Computed values

According to r2SCAN+rVV10, MoCl5 adsorbed on a full inhibitor layer of butyltrihydroxysilane (bound by Si(nBu)(OH)3 → SiC4H11O3* + ½ H2; 5.6 per nm²) on bare TiN(100) surface (surface cell area 1.78 nm²) (remark: the adsorbed precursor is ionized, so this holds only at about one per cell) has a shortest distance from the molecule's Mo to an inhibitor's H of 2.98 Å, a height of the precursor's Mo above the undisturbed layer's top heavy atom of 3.2 Å and a net Bader charge of the adsorbed molecule of -0.49 e.